crystal & case & theory & remark & result \\
\hline
amorphous InGaZnO4 & Ga atom (bonded to 5 O; to 4 O without the defect; 3.14 Å from the defect) at an O vacancy (charge +2; the missing O was bonded to 2 In and 2 Zn; nearest metals Zn at 2.0 Å, In at 2.2 Å, In at 2.5 Å, Zn at 2.6 Å and Ga at 3.1 Å) & LAK on r²SCAN geometries & such values missed their lab check; a learned potential made the glass; includes a lasting rearrangement of the glass & ⁷¹Ga quadrupole coupling C_Q (eQV_zz/h) 13.6 MHz \\
amorphous Ga2O3 & Ga atom (with a share of the trapped electrons; neighbours O at 1.92, 2.04 and 2.27 Å; nearest metal Ga at 2.49 Å; 4.92 Å from the defect) at interstitial H (charge -1; as a hydroxyl; nearest metals Ga at 2.3 Å, Ga at 2.5 Å, Ga at 2.6 Å, Ga at 2.9 Å and Ga at 3.2 Å) & r²SCAN & such values missed their lab check; a learned potential made the glass; metals trap two of the electrons, and in HSE06 such forms are almost never as stable as charge +1; includes a lasting rearrangement of the glass & ⁷¹Ga quadrupole coupling C_Q (eQV_zz/h) -36.3 MHz; η_Q 0.43 \\
a-InGaZnO (In:Ga:Zn = 1:2:1) & Ga atom (bonded to 4 O at 1.79 to 1.94 Å), defect-free, quenched sample 4 & r²SCAN & such values missed their lab check; a learned potential made the glass; the sign means little, as η is near 1 & ⁷¹Ga quadrupole coupling C_Q (eQV_zz/h) -19.7 MHz; η_Q 0.91 \\
a-InGaO (In:Ga = 1:5) & Ga atom (bonded to 4 O; 3.69 Å from the defect) at interstitial H (charge +1; as a hydroxyl; nearest metals Ga at 2.3 Å, Ga at 2.6 Å, Ga at 2.6 Å, Ga at 2.7 Å and Ga at 2.9 Å) & r²SCAN & such values missed their lab check; a learned potential made the glass; the sign means little, as η is near 1 & ⁷¹Ga quadrupole coupling C_Q (eQV_zz/h) -13.0 MHz; η_Q 0.92 \\